Relaxed structures from a DFT study of W on Ge's site at the 30° Shockley partial in Ge (Fd-3m)

They can include metastable forms and reference structures, such as a clean host or a free molecule. Learned potentials proposed many of the starting structures, and made any amorphous part.

The defect in the dipole's cell (Ge575W, charge -2), relaxed in r2SCAN:
576
Lattice="21.4749 -19.7064 0.976 20.3655 19.7064 -0.8394 0 0 16.0607" pbc="T T T"
Ge 12.508 9.428 -0.352
Ge 28.769 10.25 -0.27
Ge 17.222 6.149 -0.174
Ge 26.497 6.958 -0.184
Ge 19.515 9.426 -0.155
Ge 26.469 9.409 -0.194
Ge 14.836 10.277 -0.226
Ge 21.946 2.862 -0.06
Ge 17.28 3.691 -0.103
Ge 24.251 3.684 -0.082
Ge 24.189 6.139 -0.138
Ge 19.543 6.966 -0.142
Ge 21.837 10.239 -0.149
Ge 21.839 12.699 -0.115
Ge 14.817 12.756 -0.148
Ge 17.182 13.524 -0.133
Ge 24.158 13.514 -0.14
Ge 24.193 15.972 -0.071
Ge 17.259 15.985 -0.041
Ge 19.601 16.822 -0.027
Ge 15.199 0.408 0.068
Ge 22.049 0.405 0.056
Ge 26.879 -2.871 0.235
Ge 12.934 -0.427 0.154
Ge 31.409 -3.69 0.282
Ge 12.966 -2.898 0.289
Ge 10.742 -6.301 0.47
Ge 31.604 -6.164 0.493
Ge 10.736 -3.895 0.465
Ge 33.784 -3.35 0.533
Ge 8.405 -7.024 0.591
Ge 6.132 -2.897 0.707
Ge 6.201 -0.411 0.885
Ge 3.946 0.427 0.988
Ge 41.279 -0.412 1.134
Ge 38.998 0.437 1.22
Ge 4.231 2.886 1.213
Ge 6.6 3.687 1.285
Ge 6.647 6.154 1.366
Ge 34.589 3.749 1.567
Ge 34.588 6.189 1.572
Ge 8.995 6.944 1.571
Ge 11.34 10.301 1.614
Ge 13.711 6.143 1.734
Ge 29.965 7.004 1.685
Ge 29.943 9.444 1.704
Ge 34.526 -0.764 1.837
Ge 9.599 -0.652 1.799
Ge 11.435 2.813 1.75
Ge 32.315 2.891 1.758
Ge 13.754 3.677 1.823
Ge 27.673 6.147 1.81
Ge 16.038 6.972 1.812
Ge 16.013 9.436 1.787
Ge 25.31 10.226 1.822
Ge 18.343 10.254 1.844
Ge 25.306 12.678 1.847
Ge 18.46 2.865 1.929
Ge 25.429 2.863 1.924
Ge 20.773 3.684 1.935
Ge 27.726 3.691 1.866
Ge 20.711 6.141 1.876
Ge 23.026 6.957 1.87
Ge 22.997 9.413 1.855
Ge 18.348 12.718 1.879
Ge 20.68 13.529 1.898
Ge 30.187 -0.386 2.031
Ge 25.564 0.405 2.013
Ge 20.73 15.991 1.978
Ge 23.058 16.81 1.959
Ge 16.288 -0.417 2.129
Ge 23.261 -0.416 2.051
Ge 11.748 0.386 2.134
Ge 18.588 0.411 2.084
Ge 18.774 -16.799 2.22
Ge 21.09 -15.975 2.193
Ge 21.067 -3.689 2.199
Ge 16.418 -2.874 2.222
Ge 23.379 -2.872 2.197
Ge 21.141 -13.519 2.263
Ge 16.525 -12.689 2.331
Ge 23.465 -12.705 2.269
Ge 16.523 -10.239 2.345
Ge 23.479 -10.244 2.295
Ge 18.834 -9.418 2.3
Ge 25.806 -9.434 2.335
Ge 18.81 -6.964 2.279
Ge 25.794 -6.97 2.308
Ge 21.123 -6.145 2.262
Ge 14.125 -3.71 2.293
Ge 28.081 -3.687 2.282
Ge 30.398 -2.829 2.333
Ge 14.169 -6.164 2.352
Ge 28.121 -6.154 2.379
Ge 9.576 -3.009 2.438
Ge 32.417 0.511 2.421
Ge 30.497 -10.277 2.494
Ge 11.895 -9.462 2.471
Ge 11.878 -7.023 2.489
Ge 32.904 -6.913 2.525
Ge 7.249 -6.219 2.618
W 35.012 -3.265 2.565
Ge 35.159 -5.787 2.733
Ge 7.271 -3.779 2.659
Ge 7.577 0.375 2.808
Ge 37.464 -2.838 2.868
Ge 2.828 -0.422 2.989
Ge 0.547 0.424 3.059
Ge 37.96 -0.416 3.261
Ge 7.801 2.824 3.273
Ge 35.746 0.545 3.51
Ge 35.746 2.977 3.562
Ge 10.178 6.085 3.614
Ge 33.435 7.009 3.594
Ge 12.515 9.438 3.645
Ge 10.171 3.588 3.683
Ge 31.126 3.855 3.689
Ge 31.104 6.266 3.695
Ge 12.51 6.953 3.709
Ge 28.789 10.232 3.742
Ge 14.82 12.78 3.702
Ge 17.214 6.146 3.838
Ge 26.511 6.963 3.825
Ge 26.477 9.415 3.818
Ge 14.84 10.293 3.767
Ge 14.95 2.857 3.875
Ge 28.891 2.877 3.869
Ge 17.272 3.685 3.913
Ge 24.261 3.681 3.928
Ge 24.202 6.138 3.873
Ge 19.537 6.964 3.872
Ge 19.514 9.425 3.85
Ge 21.837 10.241 3.863
Ge 21.846 12.703 3.89
Ge 24.168 13.516 3.87
Ge 17.168 13.556 3.874
Ge 17.205 16.03 3.897
Ge 24.215 15.976 3.934
Ge 28.943 0.406 3.988
Ge 21.956 2.863 3.952
Ge 19.561 16.831 3.99
Ge 19.799 -0.413 4.08
Ge 26.668 -0.414 4.067
Ge 15.074 0.405 4.117
Ge 22.099 0.408 4.056
Ge 22.221 -16.809 4.191
Ge 24.56 -15.983 4.206
Ge 17.592 -3.694 4.229
Ge 24.564 -3.692 4.227
Ge 19.895 -2.868 4.195
Ge 12.766 -0.454 4.232
Ge 17.678 -15.932 4.268
Ge 17.693 -13.49 4.32
Ge 24.622 -13.522 4.28
Ge 20.001 -12.676 4.282
Ge 26.96 -12.712 4.338
Ge 20.001 -10.225 4.305
Ge 22.319 -9.414 4.3
Ge 15.342 -6.972 4.347
Ge 22.295 -6.959 4.28
Ge 17.647 -6.148 4.288
Ge 24.615 -6.149 4.3
Ge 12.966 -2.902 4.31
Ge 26.881 -2.865 4.255
Ge 13.066 -10.267 4.448
Ge 26.988 -10.242 4.357
Ge 15.365 -9.421 4.362
Ge 29.342 -6.943 4.411
Ge 31.731 -3.609 4.367
Ge 29.326 -9.427 4.468
Ge 10.696 -6.174 4.492
Ge 31.681 -6.101 4.48
Ge 10.678 -3.711 4.496
Ge 8.403 -7.026 4.607
Ge 6.177 -2.925 4.712
Ge 34.125 -2.739 4.793
Ge 6.399 -0.458 4.831
Ge 4.099 0.409 4.952
Ge 32.345 0.665 4.983
Ge 41.249 -0.409 5.207
Ge 4.256 2.879 5.216
Ge 38.985 0.462 5.298
Ge 6.617 3.681 5.279
Ge 34.476 -0.354 5.429
Ge 6.66 6.153 5.37
Ge 32.293 3.015 5.632
Ge 34.587 3.823 5.56
Ge 34.589 6.246 5.597
Ge 9.005 6.946 5.579
Ge 11.35 10.287 5.625
Ge 13.701 6.131 5.749
Ge 29.965 7 5.745
Ge 29.945 9.44 5.745
Ge 11.404 2.794 5.779
Ge 13.738 3.658 5.843
Ge 27.668 6.15 5.831
Ge 16.031 6.965 5.826
Ge 16.012 9.435 5.779
Ge 25.31 10.223 5.835
Ge 18.344 10.25 5.849
Ge 30.291 -0.35 5.932
Ge 18.465 2.863 5.937
Ge 25.424 2.865 5.946
Ge 20.776 3.685 5.945
Ge 27.72 3.696 5.869
Ge 20.715 6.141 5.884
Ge 23.029 6.956 5.877
Ge 22.997 9.411 5.865
Ge 18.358 12.717 5.863
Ge 25.302 12.674 5.866
Ge 20.69 13.526 5.905
Ge 20.737 15.987 5.966
Ge 23.071 16.811 5.961
Ge 16.325 -0.42 6.093
Ge 23.235 -0.415 6.098
Ge 18.616 0.41 6.062
Ge 25.53 0.409 6.069
Ge 21.098 -15.961 6.222
Ge 21.065 -3.686 6.217
Ge 16.421 -2.875 6.226
Ge 23.377 -2.87 6.213
Ge 18.78 -16.779 6.266
Ge 21.147 -13.506 6.282
Ge 16.535 -12.668 6.34
Ge 23.47 -12.689 6.289
Ge 23.488 -10.229 6.312
Ge 18.838 -9.408 6.318
Ge 18.809 -6.957 6.301
Ge 25.813 -6.951 6.322
Ge 21.122 -6.141 6.281
Ge 14.13 -3.714 6.313
Ge 28.13 -3.655 6.287
Ge 30.476 -2.797 6.317
Ge 11.573 0.358 6.257
Ge 16.527 -10.223 6.363
Ge 25.818 -9.417 6.352
Ge 14.174 -6.168 6.36
Ge 28.146 -6.127 6.386
Ge 30.5 -10.272 6.505
Ge 11.895 -9.466 6.46
Ge 11.882 -7.029 6.452
Ge 32.85 -6.931 6.544
Ge 7.243 -6.226 6.638
Ge 9.544 -3.001 6.588
Ge 35.199 -6.134 6.738
Ge 7.248 -3.789 6.707
Ge 35.209 -3.656 6.83
Ge 37.573 -2.858 6.934
Ge 7.391 0.412 6.934
Ge 2.912 -0.423 6.954
Ge 0.634 0.424 7.036
Ge 9.529 -0.648 7.263
Ge 37.753 -0.39 7.265
Ge 7.765 2.846 7.307
Ge 35.469 0.513 7.476
Ge 35.673 2.965 7.553
Ge 10.168 6.088 7.632
Ge 33.431 7.03 7.624
Ge 10.154 3.594 7.703
Ge 31.166 3.708 7.721
Ge 31.142 6.168 7.723
Ge 12.506 6.945 7.725
Ge 12.513 9.429 7.663
Ge 17.225 6.141 7.844
Ge 26.498 6.959 7.842
Ge 26.47 9.409 7.834
Ge 14.853 10.246 7.783
Ge 28.773 10.245 7.757
Ge 14.865 12.72 7.788
Ge 14.966 2.855 7.886
Ge 28.879 2.891 7.881
Ge 17.283 3.685 7.923
Ge 24.25 3.686 7.943
Ge 24.19 6.14 7.89
Ge 19.545 6.965 7.883
Ge 19.517 9.425 7.86
Ge 21.84 10.238 7.877
Ge 21.843 12.698 7.905
Ge 17.208 13.528 7.88
Ge 24.161 13.513 7.887
Ge 17.266 15.993 7.949
Ge 29.084 0.441 7.952
Ge 21.945 2.864 7.968
Ge 24.194 15.971 7.953
Ge 19.611 16.814 8
Ge 19.747 -0.412 8.107
Ge 26.774 -0.407 8.054
Ge 15.2 0.406 8.097
Ge 22.047 0.408 8.081
Ge 22.245 -16.809 8.203
Ge 24.58 -15.984 8.213
Ge 17.58 -3.689 8.245
Ge 24.574 -3.684 8.234
Ge 19.881 -2.867 8.209
Ge 12.936 -0.43 8.182
Ge 17.629 -15.949 8.287
Ge 17.667 -13.499 8.339
Ge 24.632 -13.522 8.289
Ge 19.987 -12.689 8.299
Ge 26.971 -12.718 8.349
Ge 19.997 -10.233 8.321
Ge 22.317 -9.417 8.316
Ge 22.298 -6.959 8.293
Ge 17.635 -6.144 8.306
Ge 24.621 -6.144 8.311
Ge 12.966 -2.901 8.318
Ge 26.901 -2.862 8.258
Ge 26.992 -10.245 8.37
Ge 15.359 -9.422 8.383
Ge 15.329 -6.973 8.368
Ge 29.336 -6.94 8.427
Ge 31.68 -3.584 8.433
Ge 13.046 -10.235 8.475
Ge 29.329 -9.426 8.483
Ge 10.744 -6.306 8.501
Ge 31.674 -6.084 8.514
Ge 10.737 -3.899 8.495
Ge 8.407 -7.029 8.62
Ge 6.134 -2.898 8.736
Ge 34.05 -2.808 8.849
Ge 6.208 -0.412 8.92
Ge 3.955 0.427 9.025
Ge 41.296 -0.419 9.161
Ge 39.011 0.422 9.233
Ge 4.236 2.887 9.246
Ge 6.604 3.688 9.316
Ge 6.65 6.155 9.396
Ge 34.29 -0.382 9.458
Ge 34.57 3.783 9.598
Ge 34.582 6.218 9.615
Ge 8.998 6.942 9.6
Ge 11.348 10.27 9.645
Ge 29.96 7.011 9.725
Ge 29.941 9.449 9.742
Ge 9.603 -0.655 9.83
Ge 11.435 2.809 9.778
Ge 32.267 2.996 9.78
Ge 13.712 6.136 9.76
Ge 27.668 6.155 9.842
Ge 16.045 6.949 9.834
Ge 16.03 9.408 9.798
Ge 13.755 3.672 9.852
Ge 27.716 3.7 9.893
Ge 20.711 6.143 9.904
Ge 23.027 6.957 9.899
Ge 22.997 9.412 9.884
Ge 18.354 10.24 9.866
Ge 25.311 10.225 9.852
Ge 18.364 12.704 9.894
Ge 25.307 12.676 9.876
Ge 20.693 13.519 9.925
Ge 25.551 0.411 10.037
Ge 18.46 2.866 9.96
Ge 25.421 2.868 9.953
Ge 20.774 3.685 9.966
Ge 20.741 15.979 10.002
Ge 23.067 16.806 9.988
Ge 23.251 -0.414 10.079
Ge 30.105 -0.387 10.051
Ge 18.589 0.411 10.115
Ge 21.09 -15.983 10.225
Ge 21.058 -3.688 10.222
Ge 23.367 -2.87 10.213
Ge 16.288 -0.417 10.16
Ge 11.752 0.383 10.163
Ge 18.767 -16.81 10.257
Ge 21.138 -13.524 10.293
Ge 23.464 -12.707 10.3
Ge 23.48 -10.245 10.325
Ge 18.833 -9.415 10.331
Ge 18.807 -6.962 10.31
Ge 25.795 -6.968 10.336
Ge 21.119 -6.144 10.29
Ge 14.125 -3.709 10.325
Ge 28.08 -3.681 10.312
Ge 16.418 -2.873 10.253
Ge 16.526 -12.68 10.366
Ge 16.522 -10.232 10.381
Ge 25.808 -9.432 10.364
Ge 14.168 -6.163 10.386
Ge 28.124 -6.148 10.405
Ge 30.403 -2.824 10.365
Ge 32.258 0.638 10.429
Ge 30.493 -10.277 10.523
Ge 11.894 -9.46 10.515
Ge 11.878 -7.021 10.526
Ge 9.577 -3.012 10.468
Ge 32.841 -6.949 10.563
Ge 7.252 -6.223 10.648
Ge 7.271 -3.783 10.689
Ge 35.191 -6.164 10.772
Ge 35.233 -3.692 10.825
Ge 7.583 0.372 10.841
Ge 37.604 -2.894 10.955
Ge 2.827 -0.427 11.021
Ge 0.542 0.413 11.093
Ge 37.894 -0.439 11.235
Ge 7.802 2.821 11.304
Ge 35.633 0.375 11.414
Ge 35.698 2.867 11.547
Ge 10.176 6.077 11.644
Ge 33.435 6.999 11.648
Ge 10.173 3.582 11.712
Ge 31.095 6.282 11.745
Ge 12.51 6.935 11.74
Ge 12.511 9.417 11.685
Ge 31.109 3.874 11.754
Ge 14.859 10.207 11.792
Ge 28.787 10.233 11.78
Ge 14.881 12.664 11.798
Ge 14.95 2.857 11.906
Ge 28.872 2.892 11.901
Ge 17.273 3.685 11.946
Ge 17.214 6.147 11.873
Ge 24.2 6.14 11.906
Ge 19.538 6.963 11.903
Ge 26.508 6.964 11.86
Ge 19.515 9.424 11.885
Ge 26.475 9.416 11.851
Ge 21.839 10.238 11.895
Ge 21.848 12.699 11.925
Ge 17.207 13.511 11.91
Ge 24.17 13.514 11.901
Ge 28.903 0.422 12.023
Ge 21.955 2.865 11.985
Ge 24.26 3.683 11.962
Ge 17.25 15.974 11.995
Ge 24.218 15.973 11.966
Ge 19.592 16.805 12.028
Ge 19.797 -0.412 12.113
Ge 26.636 -0.413 12.097
Ge 15.075 0.405 12.148
Ge 22.097 0.409 12.089
Ge 22.216 -16.82 12.225
Ge 24.556 -15.991 12.237
Ge 24.528 -3.7 12.241
Ge 19.894 -2.868 12.225
Ge 17.633 -15.99 12.295
Ge 24.616 -13.529 12.311
Ge 19.981 -12.706 12.311
Ge 19.987 -10.247 12.334
Ge 22.305 -9.43 12.329
Ge 22.282 -6.972 12.307
Ge 24.601 -6.159 12.324
Ge 17.646 -6.148 12.32
Ge 17.591 -3.694 12.26
Ge 12.967 -2.901 12.342
Ge 26.83 -2.868 12.258
Ge 12.768 -0.453 12.264
Ge 17.666 -13.531 12.35
Ge 26.956 -12.72 12.369
Ge 26.98 -10.25 12.386
Ge 15.362 -9.42 12.398
Ge 15.34 -6.971 12.381
Ge 29.322 -6.957 12.44
Ge 31.667 -3.621 12.431
Ge 13.067 -10.273 12.492
Ge 29.319 -9.44 12.502
Ge 10.694 -6.172 12.527
Ge 31.661 -6.113 12.53
Ge 10.678 -3.709 12.528
Ge 8.402 -7.025 12.641
Ge 6.179 -2.928 12.742
Ge 34.054 -2.849 12.807
Ge 6.399 -0.46 12.861
Ge 4.096 0.404 12.983
Ge 32.325 0.608 12.994
Ge 41.216 -0.428 13.226
Ge 4.254 2.873 13.246
Ge 38.925 0.402 13.319
Ge 6.614 3.674 13.309
Ge 34.455 -0.459 13.418
Ge 6.654 6.143 13.4
Ge 34.603 3.717 13.602
Ge 34.597 6.169 13.628
Ge 8.999 6.932 13.609
Ge 32.292 2.965 13.665
Ge 11.339 10.259 13.664
Ge 11.404 2.795 13.811
Ge 13.7 6.128 13.786
Ge 29.963 7.002 13.796
Ge 16.013 9.433 13.844
Ge 29.943 9.443 13.784
Ge 13.738 3.657 13.875
Ge 27.72 3.697 13.915
Ge 20.713 6.143 13.919
Ge 27.666 6.152 13.867
Ge 16.03 6.963 13.865
Ge 23.027 6.956 13.911
Ge 22.995 9.412 13.901
Ge 18.348 10.241 13.89
Ge 25.308 10.223 13.869
Ge 18.36 12.705 13.928
Ge 25.3 12.674 13.9
Ge 20.692 13.52 13.942
Ge 30.245 -0.365 13.951
Ge 18.465 2.866 13.972
Ge 25.424 2.866 13.982
Ge 20.776 3.685 13.979
Ge 20.748 15.981 14.016
Ge 23.077 16.809 13.995
Ge 16.326 -0.418 14.126
Ge 23.233 -0.417 14.132
Ge 18.616 0.411 14.097
Ge 25.528 0.409 14.113
Ge 21.07 -15.991 14.249
Ge 21.059 -3.692 14.247
Ge 23.369 -2.874 14.243
Ge 18.745 -16.829 14.289
Ge 21.125 -13.532 14.312
Ge 23.451 -12.71 14.319
Ge 23.471 -10.249 14.34
Ge 18.831 -9.423 14.348
Ge 18.805 -6.967 14.331
Ge 25.785 -6.973 14.347
Ge 21.117 -6.149 14.311
Ge 14.131 -3.712 14.346
Ge 28.019 -3.686 14.288
Ge 16.423 -2.874 14.259
Ge 30.315 -2.821 14.283
Ge 11.572 0.359 14.287
Ge 16.525 -12.693 14.372
Ge 16.52 -10.241 14.392
Ge 25.799 -9.438 14.381
Ge 14.173 -6.166 14.393
Ge 28.111 -6.155 14.412
Ge 30.487 -10.292 14.538
Ge 11.894 -9.464 14.496
Ge 11.882 -7.028 14.485
Ge 32.822 -6.965 14.584
Ge 9.543 -2.998 14.619
Ge 7.241 -6.224 14.67
Ge 7.248 -3.787 14.74
Ge 35.251 -3.815 14.721
Ge 35.2 -6.26 14.773
Ge 37.579 -2.899 14.995
Ge 2.894 -0.423 14.977
Ge 7.39 0.411 14.964
Ge 0.606 0.414 15.062
Ge 9.528 -0.646 15.293
Ge 37.72 -0.428 15.313
Ge 7.763 2.845 15.338
Ge 35.641 2.783 15.606
Ge 33.439 7.001 15.646
Ge 35.38 0.262 15.662
Ge 10.152 3.593 15.735
Ge 10.166 6.086 15.666
Ge 31.196 3.664 15.777
Ge 31.152 6.135 15.755
Ge 12.503 6.946 15.76
Ge 14.965 2.857 15.919
Ge 28.894 2.881 15.916
Ge 29.105 0.432 16.01
Ge 19.749 -0.415 16.14
Ge 26.786 -0.415 16.09
Ge 22.232 -16.82 16.23
Ge 24.568 -15.996 16.239
Ge 19.886 -2.87 16.244
Ge 17.581 -16.012 16.315
Ge 24.618 -13.537 16.318
Ge 19.965 -12.717 16.33
Ge 19.985 -10.255 16.35
Ge 22.305 -9.431 16.346
Ge 22.291 -6.97 16.324
Ge 24.613 -6.154 16.343
Ge 17.635 -6.148 16.336
Ge 17.583 -3.692 16.277
Ge 24.558 -3.692 16.269
Ge 17.643 -13.548 16.366
Ge 26.956 -12.738 16.378
Ge 26.97 -10.271 16.399
Ge 15.358 -9.429 16.411
Ge 15.33 -6.978 16.397
Ge 13.05 -10.255 16.497
Ge 29.301 -9.468 16.516
Ge 29.283 -6.997 16.453
